## Be₂MgTe₃ (space group Cc)
Boltzmann equation in r2SCAN results
off-diagonal share of κ_lat at 300 K with the r2SCAN meta-GGA: 0.77 %
anisotropy factor κ_lat(max)/κ_lat(min) at T = 300 K from the BTE with the r2SCAN meta-GGA: 1.08
minimum over directions of the lattice thermal conductivity κl at 300 K from r2SCAN Boltzmann transport: 14.66 W/mK
average frequency-normalised phonon broadening at 300 K at the r2SCAN level: 0.6 %
orientation-averaged phonon thermal conductivity at 300 K from r²SCAN Boltzmann transport calculations: 15.29 W/mK

## Mg₂OTe (space group Pmmn)
Boltzmann equation in r2SCAN results
off-diagonal share of κ_lat at 300 K with the r2SCAN meta-GGA: 6.70 %
anisotropy factor κ_lat(max)/κ_lat(min) at T = 300 K from the BTE with the r2SCAN meta-GGA: 2.07
minimum over directions of the lattice thermal conductivity κl at 300 K from r2SCAN Boltzmann transport: 2.85 W/mK
average frequency-normalised phonon broadening at 300 K at the r2SCAN level: 3.3 %
orientation-averaged phonon thermal conductivity at 300 K from r²SCAN Boltzmann transport calculations: 4.41 W/mK

## Y2CrSbO7 (space group Imma)
Boltzmann equation in r2SCAN results
off-diagonal share of κ_lat at 300 K with the r2SCAN meta-GGA: 14.49 %
average frequency-normalised phonon broadening at 300 K at the r2SCAN level: 3.6 %

## brownmillerite dicalcium aluminate
Boltzmann equation in r2SCAN results
off-diagonal share of κ_lat at 300 K with the r2SCAN meta-GGA: 16.1 %
anisotropy factor κ_lat(max)/κ_lat(min) at T = 300 K from the BTE with the r2SCAN meta-GGA: 1.33
minimum over directions of the lattice thermal conductivity κl at 300 K from r2SCAN Boltzmann transport: 4.67 W/mK
average frequency-normalised phonon broadening at 300 K at the r2SCAN level: 3.3 %
orientation-averaged phonon thermal conductivity at 300 K from r²SCAN Boltzmann transport calculations: 5.46 W/mK